## MnGeF4 (space group No. 15)
HSE06+BSE results
binding energy of the lowest direct exciton: 1.106 eV
energy of the lowest bright exciton: 3.598 eV
refractive index at 589 nm with excitons: 1.761